First-principles data

Al_Ni substitutional defect at the coincidence interface of NiSi2(111) terminated by Si and TiN(111) terminated by Ti, substitutional at the Ni site under greatest compression, 0.88 nm² per solute, 7:12 supercell matching, rotation 10.9°, in-plane strain in TiN of -2.8% and -2.8% | r2SCAN meta-GGA (remark: not checked against measurements; an idealized interface, with no sites tried inside the TiN; the solute relaxes over 1 Å off that site) | energy change on moving the solute from a substitutional site in bulk NiSi2 to the segregation site -0.26 eV